First-principles data

Formula & Space group & System & Theory & Remark & Result \\
\hline
MgPb4Se2Te3 & I-4m2 & - & DFT-LDA & doubtful: it includes the strain energy of another functional's geometry & enthalpy of formation -0.3 eV/atom \\
Au3Cu5Sn8 & Pm & +1% uniaxial strain along [001] & r2SCAN meta-GGA & - & density of electronic states g(E) within roughly 0.4 eV on either side of the Fermi level 0.306 states/eV per atom \\
Pt2Mo-type VNi$_2$ & Immm & - & DFT-LDA & - & density of electronic states g(E) within roughly 0.2 eV on either side of the Fermi level 0.811 states/eV per atom; mean magnitude of the group velocity on the Fermi surface 3.670 10⁵ m/s \\
In$_3$AsSb$_2$ & P3m1 & - & DFT-LDA & doubtful & density of electronic states g(E) within roughly 0.2 eV on either side of the Fermi level 0.046 states/eV per atom \\
BiSbSe$_3$ & C2 & - & DFT (PBEsol) & - & hole effective mass (harmonic mean over directions) 0.481 m_0 \\
SbBr$_3$ & R$\bar{3}$ & - & HSE06@PBE & - & computed minimum direct band gap 3.013 eV \\
CuSbOSe & R3m & under 2 GPa pressure & PBE0 & - & computed E$_g$ 1.6 eV \\
TaNbC$_2$ & P$\bar{6}$ & under biaxial strain of -1% in the (10$\bar{1}$0) plane & DFT (PBEsol) & - & computed E$_g$ 0.0 eV \\